{"compound": "InNTi2", "space_group": "P63/mmc", "system": "Zr dopant on a Ti site, on 1 of 16 sublattice sites", "method": "LDA", "near-Fermi-level density of states (DOS, window half-width ≈ 0.4 eV) [states/eV per atom]": 0.529}
{"compound": "Mg4PdZn2", "space_group": "R-3m", "method": "PBEsol", "near-Fermi-level density of states (DOS, window half-width ≈ 0.4 eV) [states/eV per atom]": 0.326}
{"compound": "1T-niobium diselenide", "system": "Re dopant on a Nb site, on 1 of 9 sublattice sites", "method": "optB88-vdW", "near-Fermi-level density of states (DOS, window half-width ≈ 0.4 eV) [states/eV per atom]": 0.421}
{"compound": "Nb5Ta4", "space_group": "P-3m1", "system": "Mn dopant on a Ta site (next to 8 Nb), on 1 of 16 sublattice sites", "method": "HISS", "near-Fermi-level density of states (DOS, window half-width ≈ 0.4 eV) [states/eV per atom]": 1.041}
{"compound": "NbNiAl2", "space_group": "P4/mmm", "system": "Si substituting for Al, 1 in 16", "method": "r²SCAN", "near-Fermi-level density of states (DOS, window half-width ≈ 0.4 eV) [states/eV per atom]": 0.377}
{"compound": "cubic spinel CuO4Rh2", "system": "neutral missing Cu atom, 28-atom simulation cell", "method": "WC", "near-Fermi-level density of states (DOS, window half-width ≈ 0.4 eV) [states/eV per atom]": 0.883, "spin polarisation near the Fermi level [%]": -12.15, "cell spin magnetic moment [Bohr magnetons]": 2.324, "largest local spin magnetic moment μ_spin [Bohr magnetons]": 0.195}
{"compound": "B2Nb3", "space_group": "P4/mbm", "system": "N dopant on a B site, on 1 of 12 sublattice sites", "method": "HSEsol", "near-Fermi-level density of states (DOS, window half-width ≈ 0.4 eV) [states/eV per atom]": 0.223}
{"compound": "SrCuBi", "space_group": "P-6m2", "method": "PBEsol+SOC", "near-Fermi-level density of states (DOS, window half-width ≈ 0.4 eV) [states/eV per atom]": 0.302}
{"compound": "Mo3NbS6Se2", "space_group": "Pm", "method": "mBEEF", "near-Fermi-level density of states (DOS, window half-width ≈ 0.4 eV) [states/eV per atom]": 0.308}
{"compound": "BHf3Ni2Rh3", "space_group": "P-62m", "system": "neutral B-on-Ni antisite, 27-atom simulation cell", "method": "r²SCAN+rVV10", "near-Fermi-level density of states (DOS, window half-width ≈ 0.4 eV) [states/eV per atom]": 0.361}
{"compound": "BaGa2Ge2", "space_group": "Cmcm", "system": "neutral missing Ba atom, 30-atom simulation cell", "method": "PBEsol", "near-Fermi-level density of states (DOS, window half-width ≈ 0.4 eV) [states/eV per atom]": 0.247}
{"compound": "Rh4TiZr3", "space_group": "P4/mmm", "system": "Na dopant on a Zr site (12-fold site), on 1 of 12 sublattice sites", "method": "HSE12s", "near-Fermi-level density of states (DOS, window half-width ≈ 0.4 eV) [states/eV per atom]": 0.660}
{"compound": "AgCuZr", "space_group": "P-6m2", "system": "neutral Zr-on-Ag antisite, 36-atom simulation cell", "method": "GAM", "near-Fermi-level density of states (DOS, window half-width ≈ 0.4 eV) [states/eV per atom]": 0.729}
{"compound": "LaMgPt", "space_group": "P31m", "system": "neutral N interstitial defect, 27-atom simulation cell", "method": "HSE06", "near-Fermi-level density of states (DOS, window half-width ≈ 0.4 eV) [states/eV per atom]": 0.542}
{"compound": "PSe2Sr4", "space_group": "Cmcm", "system": "As dopant on a P site, on 1 of 6 sublattice sites", "method": "r²SCAN", "near-Fermi-level density of states (DOS, window half-width ≈ 0.4 eV) [states/eV per atom]": 0.414}
{"compound": "Ca2IrO6Ru", "space_group": "C2/m", "method": "optB88-vdW", "near-Fermi-level density of states (DOS, window half-width ≈ 0.4 eV) [states/eV per atom]": 0.617, "spin polarisation near the Fermi level [%]": -1.61, "largest local spin magnetic moment μ_spin [Bohr magnetons]": 0.575}